Simulation summary

At the PBEsol level, ScCu3 in Fm-3m shows a density of states within about 0.2 eV of the Fermi level of 0.637 states/eV per atom and a mean Fermi velocity of 5.149 10⁵ m/s.